{"compound": "zinc-blende BP", "space_group": "F-43m", "system": "Na on B's site", "method": "HSE06", "shortest Na–P bond length, q = +2 [Å]": 2.34, "displacement of Na from the lattice site in charge state +2 [Å]": 0.75, "shortest Na–P bond length, q = +1 [Å]": 2.31, "displacement of Na from the lattice site in charge state +1 [Å]": 0.71, "shortest Na–P bond length, q = 0 [Å]": 2.31, "displacement of Na from the lattice site in charge state 0 [Å]": 0.75}